First-principles data

crystal; space group; system; functional; surface V_S formation energy [eV]
Bi3SbS6; P21/m; element: S; r²SCAN+rVV10; 1.62